{"compound": "CdZn₂Mg₃S₃Se₃", "space_group": "P31m, #157", "method": "GGA-PBE", "calculated band gap [eV]": 1.83}